Calculated properties

Formula & Symmetry & Case & Method & Remark & Defect formation energy [eV] \\
\hline
CoRu$_3$Y$_2$ & R$\bar{3}$m & neutral ruthenium-on-cobalt antisite, 24-atom cell, chemical potentials of the pure elements & MACE-MPA-0 (machine-learned potential) & - & -0.02 \\
GaIn$_2$Sb$_3$ & P3m1 & neutral antimony-site vacancy (next to 3 Ga and 1 In), 24-atom cell, chemical potentials of the pure elements & PBEsol & - & 2.30 \\
Ge$_2$SbAsTe$_5$ & P3m1 & neutral tellurium-site vacancy (next to 3 As), 36-atom cell, chemical potentials of the pure elements & MACE-MPA-0 (machine-learned potential) & doubtful: it includes the strain energy of another functional's geometry & 1.12 \\
ZrSnS3Se & P3m1 & neutral Se-on-Sn antisite, 24-atom cell, from the pure elements & PET-MAD-S 1.6 (machine-learned potential) & doubtful: it includes the strain energy of another functional's geometry & 2.09 \\
Rh$_3$Si$_2$ & P$\bar{3}$m1 & neutral rhodium-site vacancy (11-fold site), 30-atom supercell, Si-rich conditions & MACE-MPA-0 (machine-learned potential) & - & 1.01 \\
4H-SiC & - & neutral carbon interstitial, 72-atom supercell, Si-rich conditions & r2SCAN & - & 7.33 \\
BiSb$_3$Te$_6$ & Cm & neutral tellurium-site vacancy (site 2 of 6), 30-atom cell, chemical potentials of the pure elements & r²SCAN+D4 & doubtful: it includes the strain energy of another functional's geometry & 1.69 \\
V13Ni3 & P4/mmm & neutral Ni vacancy (site 2 of 3), 32-atom cell, Ni-rich & PET-OMat-S (machine-learned potential) & - & 2.07 \\
Ga2AlN3 & P63mc & neutral N vacancy (next to 4 Ga), 48-atom cell, from the pure elements & r2SCAN & doubtful: it includes the strain energy of another functional's geometry & 4.05 \\
GaIn$_2$Sc$_2$N$_5$ & R3m & neutral gallium-on-indium antisite (site 2 of 2), 30-atom cell, chemical potentials of the pure elements & PBEsol & - & -0.49 \\
SnPbSTe & R3m & neutral tellurium-site vacancy, 28-atom cell, chemical potentials of the pure elements & PBEsol & doubtful: it includes the strain energy of another functional's geometry & 2.46 \\
BiSb & R3m & neutral Sb-on-Bi antisite, 32-atom cell, Bi-rich & optB88-vdW & doubtful: it includes the strain energy of another functional's geometry & -0.11 \\
Ga$_4$NP$_3$ & P$\bar{4}$m2 & neutral phosphorus interstitial, 32-atom cell, chemical potentials of the pure elements & r²SCAN+D4 & - & 1.39 \\
AlGaInSb$_3$ & P3m1 & neutral antimony-site vacancy (next to 3 Al and 1 Ga), 24-atom cell, chemical potentials of the pure elements & LDA & doubtful: it includes the strain energy of another functional's geometry & 3.39 \\
Fe$_3$Mn$_3$Ge$_2$ & Amm2 & neutral iron-on-germanium antisite (site 2 of 2), 32-atom cell, chemical potentials of the pure elements & PBE & doubtful & 0.75 \\
Al$_9$NbTaTi & Fmm2 & neutral aluminum-site vacancy (next to 8 Al, 1 Nb, 2 Ta and 1 Ti), 36-atom cell, chemical potentials of the pure elements & r2SCAN & - & 2.45 \\
rock-salt CsF & - & neutral hydrogen in an interstitial position, 32-atom supercell, F-rich conditions & revTPSS & doubtful: it includes the strain energy of another functional's geometry & 3.97 \\
HfSn2SiO8 & Cmm2 & neutral O vacancy (site 4 of 4), 24-atom cell, from the pure elements & MACE-MPA-0+D3(BJ) (machine-learned potential) & - & 4.53 \\
Cu$_2$Mg$_3$As$_2$Te & P4/mmm & neutral copper interstitial, 32-atom cell, chemical potentials of the pure elements & PET-OMat-S (machine-learned potential) & - & 0.56 \\
SnTaS$_2$ & P6$_3$/mmc & neutral tin-site vacancy, 32-atom cell, chemical potentials of the pure elements & SevenNet-l3i5 (machine-learned potential) & - & 0.36 \\
rock-salt HfN & Fm$\bar{3}$m & neutral nitrogen-site vacancy, 32-atom supercell, N-rich conditions & PBE & doubtful & 2.95 \\
matlockite-type BaFI & - & neutral iodine interstitial, 24-atom cell, chemical potentials of the pure elements & PBE & doubtful: it includes the strain energy of another functional's geometry & 3.79 \\
SbBN$_2$ & P$\bar{3}$m1 & neutral boron-site vacancy, 32-atom cell, chemical potentials of the pure elements & MACE-MPA-0 (machine-learned potential) & doubtful: it includes the strain energy of another functional's geometry & 4.79 \\
TiZr$_2$Hf$_2$N$_5$ & C2/m & neutral hafnium-site vacancy, 30-atom cell, chemical potentials of the pure elements & MACE-MPA-0 (machine-learned potential) & - & 2.75 \\